{"formula": "Fe5Pt3Ni4", "sg": "Pm", "xc": "PBEsol", "lattice constant a [Å]": 5.148, "lattice constant b [Å]": 3.630, "lattice constant c [Å]": 8.144, "density [g/cm³]": 12.59, "mean distance to the nearest neighbour [Å]": 2.534, "β of the conventional cell [°]": 107.7}
{"formula": "Nb4AlTe8", "sg": "F-43m", "case": "+1.5% equibiaxial strain in (111)", "xc": "PBEsol", "density of states within about 0.4 eV of the Fermi level [states/eV per atom]": 0.530, "energy relative to the unstrained cell [meV/atom]": 2.803, "mean in-plane stress, positive in tension [GPa]": 1.498}
{"formula": "CuGaAsCl", "sg": "I212121", "case": "under biaxial strain of -2.4% in the (100) plane, other dimensions fixed", "xc": "PBE", "energy relative to the unstrained cell [meV/atom]": 7.249, "mean in-plane stress, positive in tension [GPa]": -2.115}
{"formula": "half-Heusler LuNiBi", "sg": "F-43m", "case": "-1.5% biaxial strain in the (001) plane, other dimensions held", "xc": "HSE06", "theoretical smallest direct gap [eV]": 1.232}
{"formula": "FeCrO4", "case": "2D slab", "xc": "PBEsol", "lattice constant a [Å]": 2.818, "lattice constant b [Å]": 4.925, "mean distance to the nearest neighbour [Å]": 1.881, "height between the outermost atoms [Å]": 1.899}
{"formula": "NiZnInBi", "sg": "P3m1", "case": "+1% equibiaxial strain in (0001)", "xc": "LDA", "theoretical band gap [eV]": 0.00}
{"formula": "SmLaRh2Cu2", "sg": "Imm2", "xc": "PBE+U", "theoretical band gap [eV]": 0.00}
{"formula": "Hf3ZrS8", "sg": "C2/m", "case": "+1.6% uniaxial strain along [001], other dimensions held", "xc": "PBE", "theoretical smallest direct gap [eV]": 0.820}